Simulation summary

Crystal; Space group; System; Functional; Remark; Result
Ta4Re4C; P4/mmm; (110) surface; r2SCAN; -; surface energy σ 3.07 J/m2
Mg2GeSeBrCl3; P3m1; S dopant on a Cl site; the study of a defect (r²SCAN+rVV10, against HSE06's band edges, with one trapped carrier's self-interaction removed); -; defect formation energy for a midgap Fermi level, minimized over the allowed atomic chemical potentials 0.19 eV
Y3ZrTiPt3; P-31m; -; r2SCAN; -; "shear modulus μ 23 GPa; tensile modulus 65 GPa"
SrSbO3(10-1) slab; P21/c; -; r2SCAN; perhaps lowered by a distortion; surface energy σ 0.46 J/m2
La2WO6; P212121; -; r²SCAN+U; -; "mean surface energy of the equilibrium morphology 0.74 J/m2; area fraction of the dominant facet family in the Wulff shape 60 %; Wulff shape flatness 1.13; Wulff shape elongation 1.08; equilibrium morphology sphericity 0.86; formation energy of a 5 nm nanoparticle -3.154 eV/atom"
RbPt2RhSe6; P-31m; -; r²SCAN+rVV10; -; volume per atom 28.6 Å3/atom
Ta2Mo7S2; I4/mmm; -; r²SCAN+rVV10; -; formation energy per atom -0.30 eV/atom
Ir3Sn7(211) slab; Im-3m; -; LDA; -; surface energy σ 0.94 J/m2
TiMnAl; P4122; -; r2SCAN; -; "maximum atomic magnetic moment μ_max 3.07 μ_B; magnetisation μ_0M 0.11 T; spin polarization ratio at the Fermi energy (absolute value) 11 %"
Al5AsP4; Cmc21; -; HSEsol; -; "theoretical direct band gap 2.79 eV; ρ 2.68 g/cm^3; decomposition energy (negative if stable) 6 meV per atom"
Sr4Bi2Se; I-42d; -; DD-r²SCANH with spin-orbit coupling; -; theoretical energy band gap 1.13 eV
LiCuGaAlS4; I-4; (102) surface; r2SCAN; -; surface energy σ 0.68 J/m2
LiTi6Nb12C15S6; P-31m; -; r2SCAN; -; volume per atom 12.7 Å3/atom
Al2GeO5; Cc; (310) surface; r2SCAN; -; surface energy σ 1.76 J/m2
TiRh3Ga2; P4/nmm; -; r²SCAN-L; -; volume per atom 14.1 Å3/atom
Mg13Cd7Zn14SnSe35; P1; -; HSEsol; -; net magnetization 0.00 μ_B/atom
GdYFeSc3O6(O2)3; P1; -; r2SCAN; -; formation energy per atom -2.80 eV/atom
Y5MgAl3; P63/mcm; -; r2SCAN; -; "ρ 3.94 g/cm^3; decomposition energy (negative if stable) 29 meV per atom; energy of cohesion 4.01 eV/atom; total density of states (TDOS) at E_F 0.80 per eV per atom"
TiV2Mn2; I4/mmm; (105) surface; r2SCAN; -; surface energy σ 2.39 J/m2
MgCdAs4; F222; -; r2SCAN; -; formation energy per atom -0.28 eV/atom
Ba5Zr4O12(001) slab; I4/mmm; -; r2SCAN; -; surface energy σ 0.56 J/m2
Co3MnSe2S6; R-3; -; r2SCAN; -; volume per atom 15.9 Å3/atom
CaCdTe2O8; P2/c; -; r2SCAN; -; "ρ 5.49 g/cm^3; decomposition energy (negative if stable) 2 meV per atom; energy of cohesion 4.11 eV/atom"
Li4BiInO6; P2/c; -; an optimally tuned hybrid (PBE-based, with a spin-orbit correction); -; theoretical lowest direct band gap minus fundamental band gap from the optimally tuned hybrid 0.00 eV